Calculated properties

Within DFT (PBEsol), a (100)-oriented orthorhombic Nb₂CuSi₂ surface in Immm, No. 71 (12.8 Å thick) is found to have a density of states within about 0.2 eV of the Fermi level of 0.501 states/eV per atom.
The (11-20) surface of B2PSb in R3m (10.4 Å film) was studied in vdW-DF-cx (remark: doubtful: it includes the strain energy of another functional's geometry), where its surface energy equals 1.37 J/m².
rhombohedral Be₂Zn₃Se₅ in R3m, No. 160 was studied in DFT-LDA (remark: doubtful: it includes the strain energy of another functional's geometry), where its formation energy equals -0.68 eV per atom.
a (101̄0)-oriented trigonal Cd₆Se₅Te surface in P31m, No. 157 (19.6 Å thick) was studied in N12, where its electron affinity equals 4.33 eV.
Within MS0, a (100)-oriented tetragonal KNaLaNbO₅ surface in P4/nmm, No. 129 (8.6 Å thick) is found to have a calculated smallest direct gap of 3.292 eV.
A neutral Vac_Al center (site 2 of 2) in tetragonal Ir₅GaAl₄ in P4/mmm, No. 123 (40-atom simulation cell) was studied in EV93, where its density of states within about 0.4 eV of the Fermi level equals 0.160 states/eV per atom.
Within DFT (PBEsol), a Ge_Si center (5-fold site) in tetragonal SrCuSi₃ in I4mm, No. 107 (substituted fraction x = 1/27) is found to have a density of states within about 0.4 eV of the Fermi level of 0.229 states/eV per atom.
Within optB88-vdW, tetragonal ScMnRuSi₂ in I4̄m2, No. 119 is found to have a magnetic moment of 0.54 μB per atom.
Within r2SCAN meta-GGA, a neutral Sc vacancy in Ba3Sc2NbO9 in P-3m1 (30-atom cell, from the pure elements) is found to have a formation energy of 15.59 eV.
tetragonal Sr₂ScAu₄Ga₃ in P4̄m2, No. 115 was studied in GAM, where its density of states within about 0.4 eV of the Fermi level equals 0.581 states/eV per atom.
A neutral Vac_Mo center (next to 1 S, 2 Se and 3 Te) in a sheet of Mo₂SSeTe₂ (36-atom simulation cell) was studied in r2SCAN+D3(BJ) (remark: doubtful), where its calculated widest gap near the Fermi level equals 0.267 eV.
Within BLYP, a (101̄0)-oriented hexagonal PdAu₃Cu₂In₃ surface in P6̄2m, No. 189 (19.8 Å thick) (remark: doubtful: it includes the strain energy of another functional's geometry) is found to have a surface energy of 0.40 J/m².